Computed values

compound; system; functional; remark; result
Si(001) surface with a 2×1 surface unit cell and Cl termination; "reaction SiH4(g) + Cl* → SiH3* + HCl(g) (exchange with a surface group; the two bonds swap partners) at a surface Si atom, 2.36 nm² simulation cell"; transition-state theory on ωB97M-V//r²SCAN+rVV10 with a CCSD(T) cluster correction; "not checked against measurements; other bonds change too"; "log10(rate/s⁻¹) per free site from the gas at 1 Torr, 400 °C -11.6; log10(rate/s⁻¹) per free site from the gas at 1 Torr, 600 °C -8.2; log10(rate/s⁻¹) per free site from the gas at 1 Torr, 800 °C -6.0; log10(rate/s⁻¹) per free site from the gas at 1 Torr, 1000 °C -4.4"
alpha-cristobalite SiO2 (101) surface, single silanol coverage 4.9 /nm²; reaction O-H* + Si(nPr)Cl3 → O-Si(nPr)Cl2* + HCl (first ligand exchange), 1.63 nm² simulation cell; transition-state theory on rev-vdW-DF2//r²SCAN+rVV10; "r2SCAN+rVV10 missed its lab check on barriers; a higher saddle may lie on the way"; "log10(rate/s⁻¹) per free site from the gas at 1 Torr, 100 °C -6.0; log10(rate/s⁻¹) per free site from the gas at 1 Torr, 200 °C -5.0; log10(rate/s⁻¹) per free site from the gas at 1 Torr, 300 °C -4.4; log10(rate/s⁻¹) per free site from the gas at 1 Torr, 400 °C -3.9; log₁₀ of the first-order rate constant for reaction from the adsorbed state, in s⁻¹, at 100 °C 0.1; log₁₀ of the first-order rate constant for reaction from the adsorbed state, in s⁻¹, at 200 °C 2.4"